Simulation summary

[DFT-LDA] polar orthorhombic (Pca21) HfO2 with Al on 12.5% of the cation sites and Nb on 12.5% of the cation sites, no applied stress, Hf24Al4Nb4O64 quasirandom supercell (one configuration), homogeneous reversal via polar-spacer layer interchange (remark: the same calculation in r2SCAN+rVV10 missed its lab check; real films switch at far lower fields): intrinsic coercive field from max. dE/dP along the path, forward switching = 9.1 MV/cm, intrinsic Ec from the steepest slope of the path (backward) = 9.4 MV/cm
[DFT (PBEsol)] Pca21-phase HfO2 doped with 6.25% Gd and 3.12% Ce (cation-site basis) and containing 1.56% compensating O vacancies (O-site basis), stress-free, single Hf29Gd2CeO63 special quasirandom structure, collective polarization reversal through the Pbcm intermediate with oxygen crossing the cation planes (remark: the same calculation in r2SCAN+rVV10 missed its lab check; real films switch at far lower fields): intrinsic coercive field from max. dE/dP along the path, forward switching = 17.1 MV/cm, intrinsic Ec from the steepest slope of the path (backward) = 19.9 MV/cm
[r²SCAN+rVV10] Hf0.5Zr0.5O2 (polar orthorhombic Pca2₁) doped with Ga on 6.25% of the cation sublattice and charge-balanced by vacancies on 1.56% of O sites, biaxially strained (0%) (001) film, single Hf15Zr15Ga2O63 SQS, coherent polarization reversal through the tetragonal structure (remark: this method missed its lab check; real films switch at far lower fields): intrinsic coercive field from max. dE/dP along the path, forward switching = 7.3 MV/cm, intrinsic Ec from the steepest slope of the path (backward) = 4.6 MV/cm
[r²SCAN+rVV10] La-substituted wurtzite Al0.67Sc0.33N (16.7% cation-site substitution), (0001) thin film, in-plane biaxial strain 0%, one Al24Sc16La8N48 quasirandom supercell, homogeneous ferroelectric switching along the path through the planar h-BN-like configuration (remark: this method missed its lab check; real films switch at far lower fields): intrinsic coercive field from max. dE/dP along the path, forward switching = 25.4 MV/cm, intrinsic Ec from the steepest slope of the path (backward) = 24.0 MV/cm
[r2SCAN meta-GGA] polar orthorhombic (Pca21) ZrO2 with Ti on 6.25% of the cation sites, biaxially strained (-2%) (001) film, single Zr30Ti2O64 SQS, coherent polarization reversal through the tetragonal structure (remark: the same calculation in r2SCAN+rVV10 missed its lab check; real films switch at far lower fields): intrinsic coercive field from max. dE/dP along the path, forward switching = 9.1 MV/cm, intrinsic Ec from the steepest slope of the path (backward) = 10.9 MV/cm
[r²SCAN+rVV10] Hf0.5Zr0.5O2 (polar orthorhombic Pca2₁) doped with Mg on 3.12% of the cation sublattice and charge-balanced by vacancies on 1.56% of O sites, biaxially strained (0%) (001) film, single Zr16Hf15MgO63 SQS, coherent polarization reversal through the tetragonal structure (remark: this method missed its lab check; real films switch at far lower fields): intrinsic coercive field from max. dE/dP along the path, forward switching = 11.3 MV/cm, intrinsic Ec from the steepest slope of the path (backward) = 10.6 MV/cm
[DFT (PBEsol)] wurtzite AlN with Hf on 12.5% of the cation sites and compensating vacancies on 4.17% of the cation sites, stress-free, one quasi-random Al40Hf6N48 cell, uniform polarization reversal through the layered hexagonal structure (remark: the same calculation in r2SCAN+rVV10 missed its lab check; real films switch at far lower fields): intrinsic coercive field from max. dE/dP along the path, forward switching = 15.9 MV/cm, intrinsic Ec from the steepest slope of the path (backward) = 15.8 MV/cm
[DFT (PBEsol)] polar orthorhombic (Pca21) Hf0.5Zr0.5O2 with Ge on 3.12% of the cation sites, stress-free, single Zr16Hf15GeO64 special quasirandom structure, collective polarization reversal through the nonpolar tetragonal intermediate (remark: the same calculation in r2SCAN+rVV10 missed its lab check; real films switch at far lower fields): intrinsic coercive field from max. dE/dP along the path, forward switching = 11.4 MV/cm, intrinsic Ec from the steepest slope of the path (backward) = 10.9 MV/cm
[r2SCAN meta-GGA] Ga-substituted wurtzite Al0.75Sc0.25N (8.33% cation-site substitution), (0001) thin film, in-plane biaxial strain -3%, one Al32Sc12Ga4N48 quasirandom supercell, homogeneous ferroelectric switching along the path through the planar h-BN-like configuration (remark: the same calculation in r2SCAN+rVV10 missed its lab check; real films switch at far lower fields): intrinsic coercive field from max. dE/dP along the path, forward switching = 42.1 MV/cm, intrinsic Ec from the steepest slope of the path (backward) = 42.3 MV/cm
[r²SCAN+rVV10] ZrO2 (polar orthorhombic Pca2₁) doped with Mn on 6.25% of the cation sublattice and charge-balanced by vacancies on 3.12% of O sites, no applied stress, Zr30Mn2O62 quasirandom supercell (one configuration), homogeneous reversal via polar-spacer layer interchange (remark: this method missed its lab check; real films switch at far lower fields): intrinsic coercive field from max. dE/dP along the path, forward switching = 7.9 MV/cm, intrinsic Ec from the steepest slope of the path (backward) = 3.6 MV/cm
[DFT (PBEsol)] Pca21-phase HfO2 doped with 3.12% Gd and 3.12% Sc (cation-site basis) and containing 1.56% compensating O vacancies (O-site basis), stress-free, single Hf30GdScO63 special quasirandom structure, collective polarization reversal through the nonpolar tetragonal intermediate (remark: the same calculation in r2SCAN+rVV10 missed its lab check; real films switch at far lower fields): intrinsic coercive field from max. dE/dP along the path, forward switching = 15.0 MV/cm, intrinsic Ec from the steepest slope of the path (backward) = 13.6 MV/cm
[r²SCAN+rVV10] Y-substituted wurtzite Al0.67Sc0.33N (8.33% cation-site substitution), (0001) thin film, in-plane biaxial strain +3%, one Al28Sc16Y4N48 quasirandom supercell, homogeneous ferroelectric switching along the path through the planar h-BN-like configuration (remark: this method missed its lab check; real films switch at far lower fields): intrinsic coercive field from max. dE/dP along the path, forward switching = 10.1 MV/cm, intrinsic Ec from the steepest slope of the path (backward) = 10.2 MV/cm